When NaLiAu₂F₈ in No. 12 is calculated with SevenNet-l3i5 (machine-learned potential) (remark: doubtful: the cell and its end members may not have kept one structure), the energy of mixing from LiAuF4 and NaAuF4 in the C2/m structure is 4.915 meV/atom.